{"compound": "Si(100)-(2×1), with one H on each dimer atom, then modified (added HF: 0.8 per nm²)", "system": "recoil ejection of F from the surface, kick along the outward normal to the F atom, which has 1 F-Si bond to the surface and is outermost, 1.18 nm² cell at 0 K", "method": "r2SCAN+rVV10 on r2SCAN geometries", "remark": "the same calculation in r2SCAN missed its lab check on differences between elements' cohesive energies", "frozen-atom removal energy (to take neutral F far away with every atom frozen) [eV]": 6.00}
{"compound": "Si0.5Ge0.5(100)-(2×1), with one H on each dimer atom, then modified (added HCl: 4.9 per nm²)", "system": "recoil ejection of SiCl3 from the surface, kick along the outward normal to the group SiCl3 as a whole, which has 1 Si-Ge bond to the surface and whose Si lies 1.18 Å below the highest atom, 1.22 nm² cell at 0 K", "method": "RPBE on r2SCAN geometries", "remark": "not checked against measurements", "frozen-atom removal energy (to take neutral SiCl3 far away with every atom frozen) [eV]": 2.15}
{"compound": "chlorinated monoclinic HfO2(-111), with 2.3 terminal Cl and 6.9 bridging Cl per nm²", "system": "recoil ejection of Cl from the surface, Cl recoil perpendicular to and away from the surface, outermost site, 1 Cl–Hf surface bond, cell area 1.31 nm², 0 K", "method": "r2SCAN+rVV10 on r2SCAN geometries", "remark": "not checked against measurements", "frozen-atom removal energy (to take neutral Cl far away with every atom frozen) [eV]": 5.44}
{"compound": "MoS2 in the monolayer limit", "system": "recoil ejection of S from the surface, 1.40 nm² slab at 0 K, outermost S launched along the outward normal, 3 bonds to substrate Mo", "method": "HSE06 on r2SCAN geometries", "remark": "not checked against measurements", "frozen-atom removal energy (to take neutral S far away with every atom frozen) [eV]": 6.08}
{"compound": "rearranged form of amorphous Si3N4 with F and NH", "system": "recoil ejection of N from the surface, kick along the outward normal to the N atom, which has 3 N-Si bonds to the surface and lies 1.35 Å below the highest atom, 1.16 nm² cell at 0 K", "method": "RPBE on r2SCAN geometries", "remark": "not checked against measurements; a learned potential made the glass", "frozen-atom removal energy (to take neutral N far away with every atom frozen) [eV]": 9.01}
{"compound": "clean Cu(111) surface after addition of 4.6 Cl/nm²", "system": "recoil ejection of Cl from the surface, 0.66 nm² slab at 0 K, outermost Cl launched along the outward normal, 3 bonds to substrate Cu", "method": "PBEsol on r2SCAN geometries", "remark": "the same calculation in r2SCAN missed its lab check on differences between elements' cohesive energies", "frozen-atom removal energy (to take neutral Cl far away with every atom frozen) [eV]": 3.67}
{"compound": "MgO(100) surface without adsorbates", "system": "recoil ejection of O from the surface, 1.41 nm² slab at 0 K, outermost O launched along the outward normal, 5 bonds to substrate Mg", "method": "PBEsol on r2SCAN geometries", "remark": "not checked against measurements", "frozen-atom removal energy (to take neutral O far away with every atom frozen) [eV]": 9.54}
{"compound": "amorphous SiO2 with 1.4 free OH per nm²", "system": "recoil ejection of O from the surface, kick along the outward normal to the O atom, which has 2 O-Si bonds to the surface and lies 0.64 Å below the highest atom, 1.45 nm² cell at 0 K", "method": "RPBE on r2SCAN geometries", "remark": "not checked against measurements; a learned potential made the glass", "frozen-atom removal energy (to take neutral O far away with every atom frozen) [eV]": 8.58}
{"compound": "Ru(0001), with a full layer of H in fcc hollows", "system": "recoil ejection of H from the surface, kick along the outward normal to the H atom, which has 3 H-Ru bonds to the surface and is outermost, 1.01 nm² cell at 0 K", "method": "RPBE on r2SCAN geometries", "remark": "the same calculation in r2SCAN missed its lab check on differences between elements' cohesive energies", "frozen-atom removal energy (to take neutral H far away with every atom frozen) [eV]": 2.62}
{"compound": "initially bare TiN(100), then modified (N replaced by 2 O: 1.4 per nm²)", "system": "recoil ejection of O from the surface, kick along the outward normal to the O atom, which has 1 O-Ti bond to the surface and is outermost, 0.71 nm² cell at 0 K", "method": "RPBE on r2SCAN geometries", "remark": "not checked against measurements", "frozen-atom removal energy (to take neutral O far away with every atom frozen) [eV]": 7.36}
{"compound": "4H-SiC(0001), with one OH on each top Si atom", "system": "recoil ejection of OH from the surface, kick along the outward normal to the group OH as a whole, which has 1 O-Si bond to the surface and whose O lies 0.41 Å below the highest atom, 0.98 nm² cell at 0 K", "method": "PBEsol on r2SCAN geometries", "remark": "not checked against measurements", "frozen-atom removal energy (to take neutral OH far away with every atom frozen) [eV]": 6.08}